Calculated properties

DFT (r2SCAN) run on orthorhombic Sr4Pt3Ga [#25] finished: states at Fermi level with spin-orbit coupling = 0.38 per eV per atom
r2SCAN+rVV10 run on monoclinic PbHg3Br8 [#12] finished: mean Bader basin volume (Pb) = 24.9 Å³, mean Bader basin volume (Hg) = 22.4 Å³, mean Bader basin volume (Br) = 35.9 Å³
DFT (r2SCAN) run on tetragonal Sc3Ru2Sn [#123] finished: electrons per atom (filled shells, Sn 5p) = 3.0, band centre from the Fermi level (filled shells, Sn 5p) = -3.11 eV
DFT (r2SCAN) run on orthorhombic Nb2Mn3Pd [#40] finished: field gradient Vzz (Nb) = -1.99 ×10²¹ V/m², field gradient's asymmetry (Nb) = 0.49, quadrupole coupling size (Nb) = 15.4 MHz, highest NQR line (Nb) = 2.51 MHz, field gradient Vzz (Pd) = 2.61 ×10²¹ V/m², field gradient's asymmetry (Pd) = 0.01
r2SCAN+rVV10 run on tetragonal PuSnOSe2 [#129] finished: mean Bader charge (Pu) = 2.13 e, mean Bader charge (Sn) = 1.05 e, mean Bader charge (O) = -1.28 e, mean Bader charge (Se) = -0.95 e
DFT (r2SCAN) run on La3IrPd [C2/m] finished: states at the Fermi level per eV per atom of its element (La 5d) = 0.87, states at the Fermi level per eV per atom of its element (La 4f) = 0.086, states at the Fermi level per eV per atom of its element (Ir 5d) = 0.12, states at the Fermi level per eV per atom of its element (Pd 4d) = 0.096
DFT (r2SCAN) run on V2Fe3Al [Cmmm] finished: quadrupole coupling size (Al) = 5.48 MHz, highest NQR line (Al) = 1.55 MHz
r2SCAN+rVV10 run on (NH4)2TiP4O13 [P-1] finished: bulk modulus = 31 GPa
DFT (r2SCAN) run on orthorhombic Nb6Sn5 [#71] finished: mean Bader charge (Nb) = 0.55 e, mean Bader charge (Sn) = -0.66 e
DFT (r2SCAN) run on tetragonal Sc2MgCrC [#123] finished: formation energy = -0.27 eV/atom
DFT (r2SCAN) run on cubic Ba2LuIrO6 [#225] finished: mean spins with what they induce (Ir) = 1.98 μB
hybrid DFT (HSE06) run on Y5Os2O12 [C2/m] finished: sizes of the largest moments within atomic spheres (Os) = 0.76 μB, sizes of the largest moments within atomic spheres (O) = 0.12 μB